{"formula": "TaWO4", "sg": "Pmn21", "case": "(1 0 0) facet, 8.3 Å thick film", "xc": "HSE12s+SOC", "remark": "doubtful: it includes the strain energy of another functional's geometry", "surface energy per unit area [J/m2]": 1.31}
{"formula": "Mg4PdAl", "sg": "I422", "case": "(1 0 0) facet, 6.7 Å thick film", "xc": "HSE06", "remark": "doubtful: it includes the strain energy of another functional's geometry", "surface energy per unit area [J/m2]": 0.94}